compound	space group	case	functional	remark	result
Al1 Ga1 Hg1 Se1 Te3	P1, #1	-	DFT-r2SCAN	-	mean distance from Se to its 3 nearest neighbours 2.536 Å
ordered Mg$_{0.25}$Cd$_{0.75}$Se	R3m, #160	-	PET-MAD-S 1.6 (machine-learned potential)	-	volume 28.2 Å³/atom
Al2 As1 Ga1 N2	I-4m2, #119	-	MS1	-	formation energy -0.54 eV/atom
Au3 Ni1	P4/mmm, #123	-4.5% (001) biaxial strain	DFT-PBEsol	-	volume 15.1 Å³/atom
Au3 Fe1	I4/mmm, #139	-	DFT-PBEsol	without LO-TO splitting	highest zone-center phonon 176 cm-1
InAlBAs3	Cm	-	r2SCAN0	-	theoretical smallest direct gap 2.004 eV
As4 S7	P-1, #2	-	r2SCAN+D3(BJ)	-	volume 24.1 Å³/atom
Ga1 Ni4 Ta1	F-43m, #216	-	DFT-PBEsol	-	density of states within about 0.2 eV of the Fermi level 0.906 states/eV per atom; shear modulus (Hill average) 88.74 GPa; Young's modulus (Hill average) 235.2 GPa; elastic constant C11 312.3 GPa; elastic constant C12 180.7 GPa; elastic constant C44 108.4 GPa
Ga1 In1 Sc2 Sr2	Imma, #74	-	DFT-r2SCAN	-	mean distance from Ga to its 4 nearest neighbours 2.819 Å
LiNbO2	P63/mmc	-1% biaxial strain in the (10-10) plane	PET-OMat-S+D3(BJ) (machine-learned potential)	without LO-TO splitting	highest zone-center phonon 706 cm-1
Ga1 La2 Ni1	Amm2, #38	-	DFT-r2SCAN	without LO-TO splitting	highest zone-center phonon 222 cm-1
rock salt PbSe	-	uniaxial [111] strain of -1.2%	DFT-PBEsol	-	lowest optical phonon at the zone centre (negative if imaginary) 52.15 cm⁻¹
Mo1 S6 Ti1 W1	P3m1, #156	-	rVV10	-	bulk modulus 55 GPa
In2 N4 Sn1 Zn1	Pm, #6	-	DFT-HSE06	-	theoretical smallest direct gap 0.609 eV
Co1 Pt8	I4/mmm, #139	at a pressure of 10 GPa	DFT-PBEsol	doubtful: two programs disagree under PBEsol	density of states within about 0.2 eV of the Fermi level 1.318 states/eV per atom
Bi1 Fe2 Nb1 O6	R3, #146	-	r2SCAN+rVV10	-	magnetic moment 0.80 μB/atom